Computed values

tetragonal ordered Mg$_{0.25}$Zn$_{0.75}$O [I$\bar{4}$2m, #121], +3% (100) biaxial strain by rigid-ion Morse (force field) (remark: without LO-TO splitting) => highest zone-center phonon frequency 628 cm⁻¹